Ti5CrN6 [C2/m], (010) surface, 13.3 Å film by HSE06 hybrid DFT (remark: not the ground state) → work function φ 3.10 eV